{"formula": "Ba4AuSb2", "sg": "#166", "xc": "r²SCAN+rVV10", "electron occupation of the 5p subshell per barium atom": 6.0, "occupied Ba 5p band centre relative to E_F [eV]": -14.69, "electron occupation of the 5d subshell per gold atom": 9.9, "occupied Au 5d band centre relative to E_F [eV]": -4.80, "electron occupation of the 5s subshell per antimony atom": 1.8, "occupied Sb 5s band centre relative to E_F [eV]": -9.08}
{"formula": "BaAu2Bi4", "sg": "#136", "xc": "r²SCAN+rVV10", "electron occupation of the 5p subshell per barium atom": 6.0, "occupied Ba 5p band centre relative to E_F [eV]": -14.11, "electron occupation of the 5d subshell per gold atom": 9.7, "occupied Au 5d band centre relative to E_F [eV]": -4.82, "electron occupation of the 6s subshell per bismuth atom": 1.9, "occupied Bi 6s band centre relative to E_F [eV]": -10.98}
{"formula": "Sr4Cu", "sg": "Pm-3m", "xc": "DFT (r2SCAN)", "electron occupation of the 3d subshell per copper atom": 9.9, "occupied Cu 3d band centre relative to E_F [eV]": -3.10}
{"formula": "V2O3(SeO3)2", "sg": "#14", "xc": "r²SCAN+rVV10", "electron occupation of the 3d subshell per vanadium atom": 2.9, "normalized first moment of the occupied V 3d projected density of states about the VBM [eV]": -3.29, "electron occupation of the 4p subshell per selenium atom": 2.0, "normalized first moment of the occupied Se 4p projected density of states about the VBM [eV]": -4.62, "electron occupation of the 2p subshell per oxygen atom": 4.8, "normalized first moment of the occupied O 2p projected density of states about the VBM [eV]": -2.54}
{"formula": "TiNi9As2", "sg": "#123", "xc": "DFT (r2SCAN)", "electron occupation of the 4p subshell per arsenic atom": 3.7, "occupied As 4p band centre relative to E_F [eV]": -5.87}
{"formula": "Sr2CuPtO6", "sg": "P21/c", "xc": "r²SCAN+U", "electron occupation of the 3d subshell per copper atom": 9.1, "occupied Cu 3d band centre relative to E_F [eV]": -3.89, "electron occupation of the 5d subshell per platinum atom": 7.1, "occupied Pt 5d band centre relative to E_F [eV]": -5.13, "electron occupation of the 2p subshell per oxygen atom": 5.0, "occupied O 2p band centre relative to E_F [eV]": -2.65}
{"formula": "Ag4Au3", "sg": "Immm", "xc": "DFT (r2SCAN)", "electron occupation of the 4d subshell per silver atom": 9.9, "occupied Ag 4d band centre relative to E_F [eV]": -4.66, "electron occupation of the 5d subshell per gold atom": 9.8, "occupied Au 5d band centre relative to E_F [eV]": -4.33}
{"formula": "Mn2Pd8Zn", "sg": "#12", "xc": "DFT (r2SCAN)", "electron occupation of the 3d subshell per manganese atom": 5.4, "occupied Mn 3d band centre relative to E_F [eV]": -3.09, "electron occupation of the 4d subshell per palladium atom": 9.4, "occupied Pd 4d band centre relative to E_F [eV]": -2.61, "electron occupation of the 3d subshell per zinc atom": 10, "occupied Zn 3d band centre relative to E_F [eV]": -6.97}
{"formula": "B2 HfRu", "xc": "DFT (r2SCAN)", "electron occupation of the 5d subshell per hafnium atom": 2.8, "occupied Hf 5d band centre relative to E_F [eV]": -3.13, "electron occupation of the 4d subshell per ruthenium atom": 7.4, "occupied Ru 4d band centre relative to E_F [eV]": -2.93}
{"formula": "CaIrGa4", "sg": "Cmcm", "xc": "DFT (r2SCAN)", "electron occupation of the 5d subshell per iridium atom": 8.2, "occupied Ir 5d band centre relative to E_F [eV]": -2.87, "electron occupation of the 4s subshell per gallium atom": 1.2, "occupied Ga 4s band centre relative to E_F [eV]": -6.21, "electron occupation of the 4p subshell per gallium atom": 2.1, "occupied Ga 4p band centre relative to E_F [eV]": -3.33}
{"formula": "Gd2CCl", "sg": "#166", "xc": "DFT (r2SCAN)", "electron occupation of the 3p subshell per chlorine atom": 5.4, "occupied Cl 3p band centre relative to E_F [eV]": -7.17}
{"formula": "Tl2TiCl6", "sg": "#225", "xc": "r²SCAN+rVV10", "electron occupation of the 6s subshell per thallium atom": 2.0, "normalized first moment of the occupied Tl 6s projected density of states about the VBM [eV]": -2.63, "electron occupation of the 6p subshell per thallium atom": 0.7, "electron occupation of the 3d subshell per titanium atom": 2.4, "electron occupation of the 3p subshell per chlorine atom": 5.4, "normalized first moment of the occupied Cl 3p projected density of states about the VBM [eV]": -1.70}
{"formula": "Cs2PbF5", "sg": "#71", "xc": "DFT (r2SCAN)", "electron occupation of the 2p subshell per fluorine atom": 5.7, "occupied F 2p band centre relative to E_F [eV]": -3.64}
{"formula": "Ba2CaSbO6", "sg": "R-3", "xc": "DFT (r2SCAN)", "electron occupation of the 5p subshell per barium atom": 5.9, "occupied Ba 5p band centre relative to E_F [eV]": -10.63, "electron occupation of the 5s subshell per antimony atom": 0.6, "occupied Sb 5s band centre relative to E_F [eV]": -6.92, "electron occupation of the 5p subshell per antimony atom": 1.0, "occupied Sb 5p band centre relative to E_F [eV]": -3.76}
{"formula": "TaTeSe", "sg": "#11", "xc": "r²SCAN+rVV10", "electron occupation of the 5d subshell per tantalum atom": 4.0, "occupied Ta 5d band centre relative to E_F [eV]": -3.23, "electron occupation of the 5s subshell per tellurium atom": 1.8, "occupied Te 5s band centre relative to E_F [eV]": -11.65, "electron occupation of the 5p subshell per tellurium atom": 4.2, "occupied Te 5p band centre relative to E_F [eV]": -3.28}
{"formula": "La5Ir2Au2", "sg": "Cmce", "xc": "DFT (r2SCAN)", "electron occupation of the 5d subshell per lanthanum atom": 2.2, "occupied La 5d band centre relative to E_F [eV]": -2.35, "electron occupation of the 4f subshell per lanthanum atom": 0.2, "occupied La 4f band centre relative to E_F [eV]": -2.10, "electron occupation of the 5d subshell per iridium atom": 8.0, "occupied Ir 5d band centre relative to E_F [eV]": -2.63}